| Formula | Space group | Case | Method | Remark | Emission peak if radiative (hole capture at charge 0) [eV] |
|---|---|---|---|---|---|
| cubic indium aluminum arsenide (InAl3As4) | P-43m | zirconium replacing aluminum (Zr_{Al}), an ordered alloy | r2SCAN with HSE06 band edges + a polaron self-interaction correction | such peaks were too low in GaN; this method missed its lab check on levels | 1.25 |